First-principles data

Q: What does PBE0 give for a Ta_Hf center in HfZrO4 [Pc] (alloy with ordered site occupancy)?
A: The (+/0) charge transition level above the VBM is 5.03 eV and the (0/-) charge transition level above the VBM is 5.48 eV.

Task: estimate the HSE06 result for Si on Al's site in SrAl2O4 [P21] (site 2a at 0.22 0.32 0.71).
Answer: (+/0) charge transition level above the VBM 5.87 eV, (+/0) charge transition level below the CBM 0.08 eV, (0/-) charge transition level above the VBM 5.91 eV and (0/-) charge transition level below the CBM 0.04 eV

Q: What does HSE06 give for the Bi_Ge–Bi_Ge center in diamond-cubic Ge [Fd-3m]?
A: The total magnetisation (charge state +2) is 0 μB and the total magnetisation (charge state 0) is 0 μB.

Task: estimate the r2SCAN with HSE06 band edges result for a V_Sc center in AgScS2 [P-3m1] (at the allowed chemical potentials that minimize its formation energy).
Answer: defect formation energy with EF halfway between the VBM and CBM 0.38 eV

Task: estimate the r2SCAN+rVV10 with HSE06 band edges result for a H_i center in Cd7ZnTe8 [F-43m].
Answer: (+/-) charge transition level above the VBM 1.02 eV and (+/-) charge transition level below the CBM 0.59 eV

Task: estimate the r2SCAN+rVV10 result for Y4N3 [R-3m].
Answer: layer thickness between outermost atomic planes 8.21 angstrom, layer strain upon isolation from the bulk -0.2 %, basal spacing of the crystal 11.49 angstrom and minimum interatomic separation between neighbouring layers 3.86 angstrom

Task: estimate the r2SCAN with HSE06 band edges result for P on N's site in Si2ON2 [Cmc21] (remark: further charges may be stable).
Answer: number of singly occupied orbitals in the +1 charge state 1, number of singly occupied orbitals in the 0 charge state 0.00 and number of singly occupied orbitals in the -2 charge state 0.00

Q: What does r2SCAN+rVV10 with HSE06 band edges give for a S_Hg center in Hg3ZnS4 [P-43m]?
A: The number of singly occupied orbitals in the +2 charge state is 0.00, the number of singly occupied orbitals in the +1 charge state is 1 and the number of singly occupied orbitals in the 0 charge state is 0.00.